First-principles data

- CaCO₃(101̄4) on a FeSi₂(010) substrate: r2SCAN+rVV10 with HSE06 band edges valence band discontinuity ΔEv (positive if higher in CaCO₃) -3.16 eV, conduction band discontinuity ΔEc (positive if higher in CaCO₃) 2.35 eV
- Pnma BaCu2S2(001) on Pnma BaCu2Se2(001): r2SCAN+rVV10 with HSE06 band edges valence band discontinuity ΔEv (positive if higher in BaCu₂S₂) -0.173 eV, conduction band discontinuity ΔEc (positive if higher in BaCu₂S₂) 0.169 eV
- YF₃(010) on a TiO₂(110) (P4₂/mnm) substrate: r2SCAN+rVV10 with HSE06 band edges valence band discontinuity ΔEv (positive if higher in YF₃) -3.27 eV, conduction band discontinuity ΔEc (positive if higher in YF₃) 3.67 eV
- Fd-3m Ge(110) on Pmc21 ScAlN2(010) [wurtzite (10-10)], fit 2: r2SCAN+rVV10 with HSE06 band edges valence band discontinuity ΔEv (positive if higher in Ge) 1.87 eV, conduction band discontinuity ΔEc (positive if higher in Ge) -1.67 eV
- MgO(100) on a 4H SiC(101̄0) substrate: r2SCAN+rVV10 with HSE06 band edges valence band discontinuity ΔEv (positive if higher in MgO) -1.83 eV, conduction band discontinuity ΔEc (positive if higher in MgO) 1.72 eV
- Fm-3m ScN(100) on Fm-3m LaP(100): r2SCAN+rVV10 with HSE06 band edges valence band discontinuity ΔEv (positive if higher in ScN) -0.487 eV, conduction band discontinuity ΔEc (positive if higher in ScN) 0.362 eV
- Rb₂PtC₂(112̄0) on a Mg₄Ta₂O₉(0001) substrate: r2SCAN+rVV10 with HSE06 band edges valence band discontinuity ΔEv (positive if higher in Rb₂PtC₂) 4.44 eV, conduction band discontinuity ΔEc (positive if higher in Rb₂PtC₂) 0.0367 eV
- AlN(112̄0) on a SrMg₂N₂(101̄1) substrate, fit 3: r2SCAN+rVV10 with HSE06 band edges valence band discontinuity ΔEv (positive if higher in AlN) -1.18 eV, conduction band discontinuity ΔEc (positive if higher in AlN) 1.52 eV